DFT results

tetragonal Rb2ZrBr5I (I4mm)
functional: HSE06
calculated density: 3.830 g/cm3
average nearest-neighbor distance: 2.933 angstrom
lattice constant a: 7.788 angstrom
cell length c: 11.28 angstrom
mean distance between the rubidium site and the 12 closest atoms: 3.927 angstrom

orthorhombic CsRbPbBrI3 (Imm2)
functional: r2SCAN
calculated density: 4.167 g/cm3
average nearest-neighbor distance: 3.274 angstrom
lattice constant a: 5.911 angstrom
b-axis lattice constant: 6.251 angstrom
cell length c: 19.12 angstrom
mean interatomic distance between cesium and its 9 nearest neighbouring atoms: 4.150 angstrom